When cubic PbTiO<sub>3</sub>(100) covered by RuS<sub>2</sub>(100) is calculated with r²SCAN+rVV10, the work of separation is 1.01 J/m², the shortest distance across is 2.56 Å and the interface dipole is -0.447 eV.

We ran r²SCAN+rVV10 on Pm-3m LaAlO3(110) on Pnma GdScO3(100) and found that its work of separation is 3.35 J/m², its shortest distance across is 1.91 Å and its interface dipole is 0.223 eV.

We ran r²SCAN+rVV10 with HSE06 band edges on the Pt(100)/TiPtGe(100) contact (remark: this method failed a lab check: a barrier's change between two metals on one substrate) and found that its electron barrier is 0.947 eV and its hole barrier is 0.557 eV.

We ran r²SCAN with HSE06 band edges on SiGe(100) contacted by TiSi (remark: this method failed a lab check: a barrier's change between two nitrides or other such compounds on Si or Ge) and found that its electron barrier is 0.667 eV and its hole barrier is 0.367 eV.

We ran r²SCAN+rVV10 with HSE06 band edges on ML GaS in contact with Co(10-10) (remark: this method failed a lab check: a barrier's change between two contacts, against spectra) and found that its electron barrier is 0.663 eV and its hole barrier is 2.61 eV.

When the YH<sub>2</sub>(111)/cubic GaN(110) contact, coincidence cell 2 is calculated with r²SCAN+rVV10 with HSE06 band edges (remark: this method failed a lab check: a barrier's change between two metals on one substrate), the electron barrier is 0.699 eV and the hole barrier is 2.30 eV.

When the PtO<sub>2</sub>(100)/Si(110) heterointerface, coincidence cell 2 is calculated with r²SCAN+rVV10 with HSE06 band edges, the valence offset (film less substrate) is -0.768 eV and the conduction offset (film less substrate) is 0.230 eV.

We ran r²SCAN+rVV10 on RuAl(110) on ZrO2(210) (polar orthorhombic hafnia structure) and found that its spacing is 1.70 Å.

When monolayer GaSe on Bi(01-12) is calculated with r²SCAN+rVV10, the unrelaxed work of separation is 0.290 J/m², the spacing is 3.58 Å, the work function of the contact is 4.16 eV and the change of vacuum level on adding the sheet is -0.0100 eV.

When Ir3Rh on amorphous HfO2 is calculated with r²SCAN (remark: a learned potential made the glass), the work function of the parted electrode is 4.89 eV and the unrelaxed work of separation is 1.80 J/m².

We ran r²SCAN+rVV10 with HSE06 band edges on the 2D heterostructure PtTe<sub>2</sub>/WTeSe and found that its electron barrier from the lower sheet into the upper is -0.0482 eV.

When the cubic PbTiO<sub>3</sub>(110)/CuGaSe<sub>2</sub>(110) heterointerface is calculated with r²SCAN+rVV10 with HSE06 band edges, the valence offset (film less substrate) is -1.89 eV and the conduction offset (film less substrate) is -0.546 eV.

When the CaAl<sub>4</sub>O<sub>7</sub>(110)/RbAgO(110) heterointerface is calculated with r²SCAN+rVV10 with HSE06 band edges, the valence offset (film less substrate) is -0.295 eV and the conduction offset (film less substrate) is 2.70 eV.

We ran r²SCAN+rVV10 on Fm-3m GdSb(100) on P63/mmc Ti(0001), fit 2 and found that its work of separation is 2.39 J/m², its shortest distance across is 2.74 Å and its contact potential is -0.591 eV.

We ran r²SCAN+rVV10 on P4/mbm YB4(001) on P2/c ScNbO4(010) (remark: this method failed a lab check: work of separation) and found that its work of separation is 2.02 J/m².

We ran r²SCAN+rVV10 with HSE06 band edges on the hexagonal Co(0001)/MgPSe<sub>3</sub>(0001) contact (remark: this method failed a lab check: a barrier's change between two metals on one substrate) and found that its electron barrier is 1.56 eV and its hole barrier is 1.44 eV.

We ran r²SCAN on the interface between a-Al<sub>0.5</sub>Ta<sub>0.5</sub>O<sub>1.45</sub>N<sub>0.36</sub> and 4H-SiC (remark: a learned potential made the glass) and found that its insulator density is 5.86 g/cm³ and its insulator's optical permittivity is 3.93.

When P63/mmc Zr(0001) on C2/m Lu2Si2O7(110) is calculated with r²SCAN+rVV10 (remark: this method failed a lab check: work of separation), the work of separation is 1.64 J/m².

When BaO<sub>2</sub>(001) covered by SnF<sub>3</sub>(100) is calculated with r²SCAN+rVV10, the work of separation is 0.366 J/m², the shortest distance across is 2.68 Å and the interface dipole is 0.579 eV.

We ran r²SCAN+rVV10 on P-31m Ta2N(10-10) on Fm-3m BaS(100) and found that its shortest distance across is 2.50 Å and its interface dipole is 2.25 eV.

When GaAs(111)B covered by TlSe(100) is calculated with r²SCAN+rVV10, the work of separation is 0.839 J/m², the shortest distance across is 2.34 Å and the interface dipole is 0.384 eV.

When the 2D heterostructure MoS<sub>2</sub>/In2Se3-tet is calculated with r²SCAN+rVV10 with HSE06 band edges (remark: this method failed a lab check: barrier for holes), the hole barrier from the lower sheet into the upper is 0.747 eV.

We ran r²SCAN+rVV10 on R-3c Ti2O3(01-12) on Pnma IrGe(001) and found that its work of separation is 1.39 J/m², its shortest distance across is 1.98 Å and its contact potential is -1.75 eV.

When the VTc(100)/As<sub>2</sub>Te<sub>3</sub>(001) contact is calculated with r²SCAN+rVV10 with HSE06 band edges (remark: this method failed a lab check: a barrier's change between two metals on one substrate), the electron barrier is 0.148 eV and the hole barrier is 0.518 eV.

When Fm-3m Au(111) on P4/nmm LiOH(001) is calculated with r²SCAN+rVV10 with HSE06 band edges (remark: this method failed a lab check: a barrier's change between two metals on one substrate), the electron barrier is 4.49 eV and the hole barrier is 1.70 eV.

We ran r²SCAN+rVV10 with HSE06 band edges on the Cu<sub>2</sub>CdSnTe<sub>4</sub>(101)/cubic ZrO<sub>2</sub>(111) heterointerface and found that its valence offset (film less substrate) is 3.61 eV and its conduction offset (film less substrate) is -0.875 eV.

When PbI<sub>2</sub>(0001) [4H polytype] covered by SrMg(111) is calculated with r²SCAN+rVV10 (remark: this method failed a lab check: work of separation), the work of separation is 1.20 J/m².

When a (11-3) slab of Sr<sub>2</sub>YNbO<sub>6</sub> in P2<sub>1</sub>/c, monoclinic is calculated with r²SCAN, the surface energy is 1.2 J/m².

When the CsCl(110)/SnO<sub>2</sub>(100) heterointerface is calculated with r²SCAN+rVV10 with HSE06 band edges, the valence offset (film less substrate) is -0.0498 eV and the conduction offset (film less substrate) is 3.69 eV.

We ran r²SCAN+rVV10 on ML InSe in contact with NiTe<sub>2</sub> and found that its unrelaxed work of separation is 0.250 J/m², its spacing is 3.46 Å, its work function of the contact is 4.65 eV and its change of vacuum level on adding the sheet is -0.0488 eV.

We ran r²SCAN+rVV10 with HSE06 band edges on the ErMg(100)/Cu<sub>2</sub>HgSiS<sub>4</sub>(010) contact (remark: this method failed a lab check: a barrier's change between two metals on one substrate; 4f levels left out) and found that its electron barrier is 0.549 eV and its hole barrier is 1.09 eV.

We ran HSE06 with spin–orbit coupling on the InAs<sub>1−x</sub>P<sub>x</sub> (x = 0.375)/AlP<sub>1−x</sub>Sb<sub>x</sub> (x = 0.625) heterojunction, strained to InP (001) and found that its electron barrier from the first layer into the second is 0.766 eV, its hole barrier from the first layer into the second is -0.0796 eV, its calculated first layer's gap is 0.697 eV and its calculated second layer's gap is 1.38 eV.